## Sc₂SeO in R3̄m, No. 166
DFT (PBEsol) results
mean atomic volume: 15 Å³/atom